Computed values

compound & case & method & remark & result \\
\hline
bare (010) surface of NiSi (space group Pnma, b < a and b < c) & surface Ni atom (bonded to 4 Si, and to 2 C of the adsorbate; 0.2 Å above the adsorbate-free surface's top heavy atom) beside intact adsorbed CoCp(CO)2, coverage 0.89 per nm² & RPBE ΔSCF on r²SCAN+rVV10 geometries & its lab check passed, but had no case like this; the thin slab distorts; the surface is metastable, as it has a lower form; partly dissociated, with a bond stretched by over 18%; its calibration, in a metal, may not carry over; a bond of the surface opens & Fermi-referenced Ni 2p3/2 XPS binding energy calibrated to a single measured peak 853.05 eV \\
clean NiAl(110) slab & surface Ni atom (bonded to 6 Al and 3 Ni, and to C of the adsorbate; level with the adsorbate-free surface's top heavy atom) beside intact adsorbed acetone, coverage 1.08 per nm² & r²SCAN ΔSCF on r²SCAN+rVV10 geometries & its lab check passed, but had no case like this & Fermi-referenced Ni 2p3/2 XPS binding energy calibrated to a single measured peak 852.91 eV; Ni 2p3/2 relative binding energy (substrate line set to zero) 0.04 eV; initial-state contribution to the substrate-referenced nickel 2p3/2 binding-energy shift 0.00 eV; relaxation contribution to the Ni 2p3/2 chemical shift with respect to the substrate peak 0.04 eV \\